{"formula": "La2Cu2Mg intermetallic", "sg": "No. 71", "case": "with the lattice vectors of La2Cu2Zn", "xc": "r2SCAN meta-GGA", "mean distance to the nearest neighbour [Å]": 2.720, "mean distance from the Mg site to its 4 nearest neighbours [Å]": 2.631}
{"formula": "ZrTaSe2Te2", "sg": "No. 164", "case": "pressurized to 1.5 GPa", "xc": "DFT-LDA", "density of states within about 0.2 eV of the Fermi level [states/eV per atom]": 0.487}
{"formula": "FePd4Ni4", "sg": "I4/mmm", "case": "+3% biaxial strain in the (110) plane", "xc": "DFT (PBEsol)", "magnetic moment [μB/atom]": 0.78}
{"formula": "KAg2PCl6", "sg": "R3", "case": "+2% biaxial strain in the (0001) plane", "xc": "r2SCAN meta-GGA", "volume [Å³/atom]": 28.1}
{"formula": "C8H5ClP4", "sg": "No. 2", "xc": "r²SCAN+D3(BJ)", "density [g/cm³]": 1.750, "mean distance to the nearest neighbour [Å]": 1.340, "lattice constant a [Å]": 4.147, "lattice constant b [Å]": 11.20, "lattice constant c [Å]": 12.04, "mean distance from the P site to its 2 nearest neighbours [Å]": 1.732}
{"formula": "Cd3Be5S4Se4", "sg": "No. 156", "case": "pressurized to 12 GPa", "xc": "DFT (PBEsol)", "electron effective mass [m_e]": 0.20}
{"formula": "MgZn8 intermetallic", "sg": "No. 139", "xc": "DFT-LDA", "density of states within about 0.2 eV of the Fermi level [states/eV per atom]": 0.287}
{"formula": "La4As2SbBi", "sg": "No. 10", "xc": "PET-OMAD-S (machine-learned potential)", "lowest optical phonon at the zone centre (negative if imaginary) [cm⁻¹]": 36.82}
{"formula": "PbZn3Se2Te2", "sg": "No. 25", "case": "with the lattice vectors of CdZn3Se2Te2", "xc": "DFT (PBEsol)", "electron effective mass [m_e]": 0.24}
{"formula": "Cu4ZnGe", "sg": "P-1", "xc": "SOGGA11", "remark": "doubtful: it includes the strain energy of another functional's geometry", "formation energy [eV/atom]": 0.03}
{"formula": "Tl3AsS3", "sg": "No. 160", "case": "biaxially strained by -1.6% in the (0001) plane", "xc": "LAK", "calculated smallest direct gap [eV]": 1.857}
{"formula": "barium strontium palladium telluride Ba3SrPd4Te4", "sg": "No. 5", "case": "biaxially strained by +1.5% in the (010) plane, cell otherwise fixed", "xc": "DFT-LDA", "calculated smallest direct gap [eV]": 0.171}
{"formula": "Fe2CrCSn", "sg": "No. 123", "xc": "DFT (PBEsol)", "longitudinal speed of sound in a polycrystal [km/s]": 6.328, "transverse speed of sound in a polycrystal [km/s]": 3.597, "elastic Debye temperature [K]": 529.2}
{"formula": "La2FeScSe6", "sg": "Fm-3m", "case": "on the lattice of La2FeAlSe6", "xc": "DFT (PBEsol)", "remark": "doubtful", "largest spin moment on one atom [μB]": 0.868}
{"formula": "WSSe", "sg": "P-3m1", "xc": "GFN1-xTB (tight binding)", "energy relative to the P3m1 order [meV/atom]": 17.53}
{"formula": "zirconium tin nitride ZrSn5N8", "sg": "No. 166", "xc": "PET-OMat-S (machine-learned potential)", "bulk modulus [GPa]": 160}
{"formula": "magnesium beryllium cadmium telluride MgBeCd2Te4", "sg": "No. 156", "xc": "AM05", "hole mass (harmonic mean over directions) [m_e]": 0.307}
{"formula": "HfZr5C3N3", "sg": "No. 8", "case": "biaxially strained by -3.6% in the (001) plane, cell otherwise fixed", "xc": "r2SCAN meta-GGA", "density of states within about 0.4 eV of the Fermi level [states/eV per atom]": 0.263, "energy relative to the unstrained cell [meV/atom]": 65.61, "mean in-plane stress, positive in tension [GPa]": -25.34}
{"formula": "Ti6MoFe intermetallic", "sg": "No. 139", "case": "+2.25% uniaxial deformation along [001]", "xc": "EAM (force field)", "volume [Å³/atom]": 16.5}
{"formula": "CSi2", "sg": "No. 156", "xc": "DFT-LDA", "remark": "doubtful: it includes the strain energy of another functional's geometry", "formation energy [eV/atom]": 0.22}
{"formula": "tantalum molybdenum nitride TaMoN2", "sg": "No. 25", "case": "Pmm2 ordering, 33% unlike pairs", "xc": "LAK", "remark": "doubtful: it includes the strain energy of another functional's geometry", "formation energy [eV/atom]": -0.77}
{"formula": "La2AsN", "sg": "No. 123", "case": "+1.2% uniaxial deformation along [110]", "xc": "DFT (PBEsol)", "volume [Å³/atom]": 24.0}
{"formula": "Ca5PdAg4 intermetallic", "sg": "No. 123", "case": "-0.5% uniaxial deformation along [100]", "xc": "MS-B86bl", "calculated band gap [eV]": 0.00}
{"formula": "calcium iron iridium germanide Ca2FeIr4Ge3", "sg": "No. 115", "xc": "LAK", "density of states within about 0.2 eV of the Fermi level [states/eV per atom]": 0.425, "spin polarisation near the Fermi level [%]": -17.52, "largest spin moment on one atom [μB]": 3.316}
{"formula": "rubidium calcium manganese telluride Rb2CaMn2Te4", "sg": "No. 12", "xc": "DFT (PBEsol)", "hole mass (harmonic mean over directions) [m_e]": 0.645, "largest spin moment on one atom [μB]": 3.923}
{"formula": "Sr2Ir intermetallic", "sg": "No. 140", "xc": "r²SCAN+D3(BJ)-ATM", "volume [Å³/atom]": 29.6}
{"formula": "PtPd3Ge2Si2", "sg": "No. 99", "xc": "PET-OMat-S (machine-learned potential)", "elastic constant C44 [GPa]": 57.61, "Poisson's ratio (Hill average)": 0.370}
{"formula": "MnBO3", "sg": "No. 167", "xc": "DFT-LDA", "formation energy [eV/atom]": -2.31}
{"formula": "ZrHfCu intermetallic", "sg": "No. 129", "xc": "SevenNet-l3i5 (machine-learned potential)", "bulk modulus [GPa]": 105}
{"formula": "Ca3GeO5", "sg": "No. 215", "case": "biaxially strained by -1.5% in the (001) plane, cell otherwise fixed", "xc": "r2SCAN meta-GGA", "remark": "doubtful", "hole mass (harmonic mean over directions) [m_e]": 2.004}
{"formula": "Mn2Pd4InSn intermetallic", "sg": "No. 166", "case": "ferromagnetic order", "xc": "BEEF-vdW", "magnetic moment [μB/atom]": 1.07}
{"formula": "CsRbHgTe", "sg": "P4222", "xc": "r2SCAN meta-GGA", "remark": "doubtful", "electron effective mass [m_e]": 0.37}